First-principles data

| Formula | System | Theory | Remark | Result |
|---|---|---|---|---|
| pristine Si0.5Ge0.5(100) with buckled dimers in a p(2×2) arrangement | C atom (bonded to 2 H, C and Zn; one of 2 alike) of intact adsorbed ZnEt2, coverage 0.82 per nm² | HSE06 ΔSCF on r2SCAN+rVV10 geometries | its lab check passed, but had no case like this; one random arrangement of the alloy; at best metastable, as a reacted form is lower | E_B(C 1s) (adsorbate-free surface E_vac = 0, calibrated to one experimental line) 287.83 eV |
| clean hexagonal 4H-SiC(11-20) | surface C atom (bonded to H and 3 Si; level with the adsorbate-free surface's top heavy atom) beside reacted HCl (split into Cl (on Si) and H (on C)), coverage 0.93 per nm² | HSE06 ΔSCF on r2SCAN+rVV10 geometries | other products may be lower | E_B(C 1s) (adsorbate-free surface E_vac = 0, calibrated to one experimental line) 288.90 eV; C 1s relative binding energy (substrate line set to zero) 1.00 eV |
| clean W(110) surface | C atom (bonded to 3 H and C) of intact adsorbed EtI, coverage 0.88 per nm² | r2SCAN ΔSCF on r2SCAN+rVV10 geometries | its lab check passed, but had no case like this; at best metastable, as a reacted form is lower | C 1s binding energy (referenced to the Fermi level, calibrated to one measured line) 284.91 eV |
| α-cristobalite SiO2(101) with 4.9 single silanols per nm² | C atom (in C4H10AlO3; bonded to 3 H and C; one of 2 alike) of the adsorbed product of the step O-AlEt2* + O3 → O-AlEt(OOOEt)* (earlier: AlEt3 monomer binds at O-H and loses Et as C2H6), coverage 0.61 per nm² | r2SCAN ΔSCF on r2SCAN+rVV10 geometries | its lab check passed, but had no case like this; the product may have lower forms | E_B(C 1s) (adsorbate-free surface E_vac = 0, calibrated to one experimental line) 289.90 eV |
| bare Co(0001) | C atom (in C2H5N; bonded to 2 H and N, and to 2 Co of the surface) of the adsorbed product of the step NMe2* → MeN=CH2* + H* (earlier: NMe2 is adsorbed alone), coverage 1.19 per nm² | PBEsol ΔSCF on r2SCAN+rVV10 geometries | its lab check passed, but had no case like this; the product may have lower forms | C 1s binding energy (referenced to the Fermi level, calibrated to one measured line) 284.99 eV |
| clean Cu(100) surface | C atom (bonded to 3 H and C; one of 2 alike) of intact adsorbed iPrOH, coverage 0.99 per nm² | r2SCAN ΔSCF on r2SCAN+rVV10 geometries | the hole is probably overscreened in this small cell | C 1s binding energy (referenced to the Fermi level, calibrated to one measured line) 285.66 eV |
| bare (-111) surface of monoclinic ZrO2 | C atom (in C3H7O; bonded to 3 H and C; one of 2 alike) of reacted Ti(OiPr)4 (split into C9H21O3Ti (on O and Zr) and C3H7O (on Zr)), coverage 0.56 per nm² | r2SCAN ΔSCF on r2SCAN+rVV10 geometries | its lab check passed, but had no case like this; other products may be lower | E_B(C 1s) (adsorbate-free surface E_vac = 0, calibrated to one experimental line) 289.45 eV |
| clean α-Al2O3(0001) surface | C atom (bonded to 2 C and 2 Co) of intact adsorbed dicobalt hexacarbonyl tert-butylacetylene, coverage 0.73 per nm² | HSE06 ΔSCF on r2SCAN+rVV10 geometries | its lab check passed, but had no case like this; a bond of the surface opens | E_B(C 1s) (adsorbate-free surface E_vac = 0, calibrated to one experimental line) 290.23 eV |
| fluorinated monoclinic HfO2(001), with 7.6 bridging F per nm² | C atom (bonded to 4 F) of intact adsorbed CF4, coverage 0.95 per nm² | HSE06 ΔSCF on r2SCAN+rVV10 geometries | its lab check passed, but had no case like this; one of several forms of this termination; the surface is metastable, as it has a lower form | E_B(C 1s) (adsorbate-free surface E_vac = 0, calibrated to one experimental line) 301.70 eV |
| fluorinated wurtzite ZnO(10-10), with 11.9 F per nm² | C atom (bonded to O and 2 C; one of 2 alike) of intact adsorbed acetylacetone (enol), coverage 0.75 per nm² | PBEsol ΔSCF on r2SCAN+rVV10 geometries | its lab check passed, but had no case like this; the surface is metastable, as it has a lower form; at best metastable, as a reacted form is lower; a bond of the surface opens; less sure, as electrons probably drifted into a level that the hole pulls down | E_B(C 1s) (adsorbate-free surface E_vac = 0, calibrated to one experimental line) 293.67 eV |
| β-Si3N4(0001) slab terminated by 6.0 NH2 and 6.0 NH per square nanometer of surface | C atom (in a molecule with no bond to the surface; bonded to 3 H and O; one of 3 alike) of intact adsorbed SiPh(OMe)3, coverage 0.67 per nm² | HSE06 ΔSCF on r2SCAN+rVV10 geometries | its lab check passed, but had no case like this | E_B(C 1s) (adsorbate-free surface E_vac = 0, calibrated to one experimental line) 291.30 eV |
| (2×2)-O/Ru(0001) (0.25 ML, hcp hollow) | C atom (bonded to 3 H and F) of intact adsorbed CH3F, coverage 0.99 per nm² | PBEsol ΔSCF on r2SCAN+rVV10 geometries | its lab check passed, but had no case like this | C 1s binding energy (referenced to the Fermi level, calibrated to one measured line) 286.57 eV |
| AlN(10-10) with coadsorbed NH2 and H, one on each first-layer Al and N atom, respectively | C atom (in C3H10AlN2O; bonded to H, O and 2 C) of the adsorbed product of the step N-AlMe(OiPr)* + N2H4 → N-Al(OiPr)(NHNH2)* + CH4 (earlier: AlMe2(OiPr) monomer binds at N-H and loses Me as CH4), coverage 1.08 per nm² | PBEsol ΔSCF on r2SCAN+rVV10 geometries | its lab check passed, but had no case like this; the product may have lower forms | E_B(C 1s) (adsorbate-free surface E_vac = 0, calibrated to one experimental line) 290.88 eV |
| Si(100)-(2×1), with one H on each dimer atom | C atom (in C2HCoO2; bonded to O and Co; one of 2 alike) of the adsorbed product of the step Si-H* + CoCp(CO)2 → Si-Co(CO)2* + CpH, coverage 0.85 per nm² | HSE06 ΔSCF on r2SCAN+rVV10 geometries | its lab check passed, but had no case like this; the product may have lower forms; less sure, as electrons probably drifted into a level that the hole pulls down | E_B(C 1s) (adsorbate-free surface E_vac = 0, calibrated to one experimental line) 291.33 eV |
| bare θ-TaN(0001), ending in Ta | C atom (in C4H12NSi; bonded to 3 H and Si) of reacted SiMe2(NMe2)2 (split into C4H12NSi (on Ta) and C2H6N (on Ta)), coverage 1.12 per nm² | PBEsol ΔSCF on r2SCAN+rVV10 geometries | its lab check passed, but had no case like this; the surface is metastable, as it has a lower form; other products may be lower; the hole is probably overscreened in this small cell | C 1s binding energy (referenced to the Fermi level, calibrated to one measured line) 284.48 eV |
| clean Mo(110) surface | C atom (bonded to N and 3 C) of intact adsorbed Ta(NtBu)(NEt2)3, coverage 0.65 per nm² | PBEsol ΔSCF on r2SCAN+rVV10 geometries | its lab check passed, but had no case like this | C 1s binding energy (referenced to the Fermi level, calibrated to one measured line) 286.30 eV |
| (0001) face of GaN with three quarters of its outermost gallium atoms bound to NH2 and the remainder to NH3 | C atom (in C2H3O2, which has no bond to the surface; bonded to 3 H and C) of reacted acetic acid (split into C2H3O2 (with no bond to the surface) and H (on N)), coverage 0.95 per nm² | r2SCAN ΔSCF on r2SCAN+rVV10 geometries | its lab check passed, but had no case like this; the slab has an unscreened polarization field; the slab's own field lowers the top's lines by roughly 0.2 eV against the substrate's; other products may be lower | E_B(C 1s) (adsorbate-free surface E_vac = 0, calibrated to one experimental line) 288.87 eV |
| clean Pt(111) surface | C atom (bonded to 3 H and C; C-C 1.51 Å) of intact adsorbed acetylacetone (enol), coverage 0.94 per nm² | PBEsol ΔSCF on r2SCAN+rVV10 geometries | its lab check passed, but had no case like this | C 1s binding energy (referenced to the Fermi level, calibrated to one measured line) 284.03 eV |
| p(2×2)-O/Ir(111) (0.25 ML, fcc hollow) | C atom (bonded to 3 H and C; one of 3 alike) of intact adsorbed tBuOH, coverage 0.98 per nm² | r2SCAN ΔSCF on r2SCAN+rVV10 geometries | its lab check passed, but had no case like this; the hole is probably overscreened in this small cell | C 1s binding energy (referenced to the Fermi level, calibrated to one measured line) 284.41 eV |